First-principles data

Task: estimate the DFT-HSE06 result for cubic zinc telluride.
Answer: theoretical electronic band gap 2.07 eV
When ZnTe (F-43m) is measured, the band gap is 2.3 eV (300 K).

Task: estimate the DFT-HSE06 result for In3As2Sb (No. 8) (remark: doubtful: the step to a band edge, which was taken from another method's bands, may not hold here).
Answer: theoretical electronic band gap 0.00 eV